Simulation summary

- AgBS2 (R3c): HSE06 calculated largest eigenvalue gap in the neighborhood of the Fermi level 2.937 eV, calculated energy gap between occupied and unoccupied states 2.937 eV
- Nb6Mn7 (R-3m): PET-OMat-S (machine-learned potential) lowest optical-branch frequency at the BZ center (negative for an imaginary mode) 73.03 cm^-1
- Ta5Ru3 (P4/mmm), (110) surface, 9.0 Å film: HISS (remark: doubtful: it includes the strain energy of another functional's geometry) specific surface energy 2.76 J/m^2
- V2MoO6 (P42/mnm): HSEsol density of states within about 0.4 eV of the Fermi energy 0.438 states/eV per atom
- hexagonal RbLiCrO₄ (P6₃, #173), substitutional zinc on the lithium site, site fraction 1/6: r²SCAN+rVV10 total spin magnetic moment of the cell 1 Bohr magnetons, max. atomic spin moment ms 0.278 Bohr magnetons
- rhombohedral Ba₂Pt₆GeAs (R3̄m, #166): OFR2 (remark: doubtful: it includes the strain energy of another functional's geometry) ΔEf -0.68 eV/atom
- monoclinic Y₂Ni₂Cu₃(100) surface (C2/m, #12), thickness t = 13.2 Å: rev-vdW-DF2 work function Φ 3.39 eV
- trigonal RbFeS₂O₈ (P3̄, #147), neutral antisite iron on the sulfur sublattice, periodic cell with 36 atoms: r2SCAN (remark: not the ground state) total spin magnetic moment of the cell 17 Bohr magnetons, max. atomic spin moment ms 4.061 Bohr magnetons
- tetragonal MgAu₆Ge (P4/mmm, #123), substitutional tin on the germanium site, site fraction 1/4: LDA (remark: doubtful: it includes the strain energy of another functional's geometry) energy of substitution -0.40 eV
- ZrNiGe half-Heusler: r2SCAN a-axis lattice constant 5.857 Å
- monoclinic TaNb₄Se₂S₂ (C2/m, #12): BEEF-vdW (remark: doubtful: it includes the strain energy of another functional's geometry) ΔEf -0.75 eV/atom
- trigonal W₂Mo₅CrN₈ (P3m1, #156), substitutional carbon on the nitrogen site (site 5 of 8), 12.5% C doping: r2SCAN a-axis lattice constant 2.833 Å, unit-cell edge length c 22.62 Å, average of the 6 shortest interatomic distances from the doping site 2.156 Å, relative variation of the volume per atom 0.457 %
- rhombohedral Mg₄AuZn₃(101̄0) surface (R3̄m, #166), thickness t = 4.0 Å: BEEF-vdW calculated band-gap energy 0.00 eV
- CuTa2O6 (P-1): HSE06 (remark: doubtful: the cells may differ in a second way, such as a distortion that only some of them made, so their differences needn't come from the stated change) calculated band-gap energy 3.45 eV [measured: CuTa2O6 (phase not stated): band gap 2.4 eV (approximate)]
- tetragonal V₄WIr₅(110) surface (P4/mmm, #123), thickness t = 7.7 Å: HISS calculated band-gap energy 0.00 eV
- cubic ordered Ta₀.₇₅Nb₀.₂₅Fe₃ (Im3̄m, #229): PBEsol theoretical density 11.38 g/cm3, mean nearest-neighbour (NN) spacing 2.562 Å, a-axis lattice constant 7.251 Å, mean Nb–neighbor distance (12 nearest neighbors) 2.562 Å, mean Ta–neighbor distance (12 nearest neighbors) 2.564 Å